Computed values

When Bi2TeSe (P3m1) is calculated with PBE+D3(BJ), the atomic volume is 31.2 Å3/atom.
When In2Ga2Se3Te (P3m1) is calculated with rev-vdW-DF2, the E_f is -0.43 eV atom⁻¹.
We ran GGA-PBE on VNiP (Pnma) and found that its atomic volume is 11.7 Å3/atom.
We ran GGA-PBEsol on GeSi2 (I-4m2) (+1% uniaxial strain along [001]) and found that its atomic volume is 21.1 Å3/atom.